gas-phase ligand exchange W((CH3)3CN)2(N(CH3)2)2 + AlH3 → WH((CH3)3CN)2(N(CH3)2) + AlH2(N(CH3)2) by ωB97X-D3(BJ) (ωB97X-V for some structures) -> entropy of the singlet transition state for step 2 of 2 relative to the separated reactants at 298 K and 1 bar -199.6 J/(mol K), ZPE(TS) − ΣZPE(separated reactants) for step 2 of 2 on the singlet path 12.6 kJ mol⁻¹
polar orthorhombic (Pca21) HfO₂ with Sc on 3.12% of the cation sites and H on 1.56% of the anion sites, stress-free, one quasi-random Hf31ScO63H cell, uniform polarization reversal with oxygen crossing the cation planes, through Pbcm by r2SCAN (remark: not checked against measurements) -> ΔEsw (switching barrier) 176.0 meV per formula unit, energy of the switched state referenced to the as-built state, dopants staying on the same sites 0.0 meV per formula unit, half the switched polarization along c 68.6 μC/cm²
the aqueous oxidation of the Si-Ge bond of Si(GeH3)2(OH)-GeH3 (a cluster model of SiGe) by peracetic acid with HF, 3 further explicit waters, etchant at 1 mol/L, its parts already together, multistep oxidation by ωB97M-V/C-PCM//B3LYP-D4 (remark: this method missed its lab check) -> free energy of the pre-reaction complex with respect to the isolated reactants at 25 °C 22.0 kJ mol⁻¹, free energy of TS1 (Si–O formation with H transfer) relative to the isolated reactants at 25 °C 78.0 kJ mol⁻¹, Gibbs free energy change for forming the intermediate adduct from the separated reactants at 25 °C 77.4 kJ mol⁻¹, G(TS2) − G(separated reactants), Ge–O forms, Si–Ge breaks, O–O breaks, 2 H transfers, 25 °C 87.9 kJ mol⁻¹, Gibbs free energy of the product complex relative to the separated reactants at 25 °C -428.7 kJ mol⁻¹
wurtzite AlN with Li on 4.17% of the cation sites and Ta on 4.17% of the cation sites, stress-free, one quasi-random Al44Li2Ta2N48 cell, lowest unconstrained path found for polarization reversal in 48 formula units by r2SCAN+rVV10 -> volume per cation at the transition state 21.48 Å^3, axial ratio c/a of the saddle-point configuration 1.606, calculated band-gap energy (at the transition state) 2.67 eV